First-principles data

At the optB88-vdW level, a thin film exposing the (010) face of Hf2ZrIn3 (thickness ≈ 13 Å, indexed as {110} in the underlying tetragonal cell) shows an E_vac − EF of 4.16 eV. According to MS2, LaHf2Ir2 (I4/mmm) has a DOS near EF (about ±0.4 eV) of 0.765 states/eV per atom. At the r2SCAN meta-GGA level, a thin film exposing the (001) face of Sc2Zr2N3 (slab thickness of about 11 Å, surface indexed in the ordered cell) shows a computed band-gap energy of 0.00 eV. According to DFT (PBEsol), PtCo2CuAl4 (I4/mmm) has a total magnetic moment per atom of 0.15 μ_B/atom.